LaMg<sub>3</sub>(111) [Fm-3m] on HfO<sub>2</sub>(111) [Fm-3m] by r2SCAN+rVV10 → interface dipole 0.01 eV
rhombohedral Ca<sub>3</sub>Ni<sub>8</sub>Cu in R-3m by r2SCAN+SOC → magnetocrystalline anisotropy coefficient 0.22 MJ/m³, E<sub>MAE</sub> 0.030 meV per magnetic atom
Hg2TcBr8 in C2/m by r2SCAN+rVV10 shifted to the HSE06 gap → refractive index at 589 nm nearly parallel to a* 2.62, refractive index along the b axis at 589 nm 2.67, index of refraction at 589 nm for light polarized 4° from the c-axis 2.75
TiSnO₃ in P2₁/m, monoclinic, Nd at the Sn position, at the chemical potential limit most favorable to the defect by r2SCAN+rVV10 with HSE06 band edges (remark: further charges may be stable) → charge-state +1 formation energy (E<sub>F</sub> at the VB maximum) -0.50 eV